Computed values

At the GGA-PBE level, the (11-20) face of lithium chloride (LiCl) (P6_3mc) (thickness t = 5.9 Å) shows a conduction band minimum below the vacuum level of 1.65 eV.
According to DFT-LDA, a neutral S-on-Se antisite in Zn2SSe (P-4m2) (32-atom cell, from the pure elements) (remark: doubtful: it includes the strain energy of another functional's geometry) has a defect formation enthalpy ΔH_f of -0.31 eV.